First-principles data

When the Ti_{Si}–C_{Si} pair in beta-trisilicon tetranitride (charge -3, spin 1/2, about C1 symmetry, nucleus: Ti with 4 N at 1.91 to 2.07 Å, part of the defect and with the most spin) is calculated with HSE06 (remark: transition-metal guests' couplings missed their lab check; the orbital term is left out, and may be large), the axial ⁴⁷Ti hyperfine coupling b (A∥ = a + 2b) is 15.6 MHz.
We ran r2SCAN on yttrium at the Σ3 (110) twist boundary in body-centered cubic molybdenum (substituting on the most compressed Mo site, one solute atom per 0.84 nm²) (remark: this method missed its lab check) and found that its segregation energy from a substitutional site in bulk Mo (negative if bound) is 0.21 eV.
When the V_{O} defect in zirconium orthosilicate in I4₁/amd (net spin 1 μB at charge +1 and 0 μB at charge 0) is calculated with HSE06 (remark: one charge is never the lowest (negative U)), the mass-weighted displacement ΔQ between the charge states (+1/0) is 2.55 amu^½ Å and the largest displacement of an atom between the charge states (+1/0) is 0.25 Å.
We ran RPBE on a regular Hf-O bond near the interface of HfO2 on Si(001) (1.7 Å into the amorphous HfO2 from interface 1, the upper (001) face of Si against HfO2, total charge 0, reaction: Hf-O + NH3 → Hf-NH2 + H-O) (remark: one path at one site in one model; the bonds that change differ from those named; not checked against measurements) and found that its energy of the initial state relative to the neutral site alone and NH3 in the gas is 1.83 eV, its energy of the transition state relative to the neutral site alone and NH3 in the gas is 3.44 eV and its energy of the final state relative to the neutral site alone and NH3 in the gas is 2.96 eV.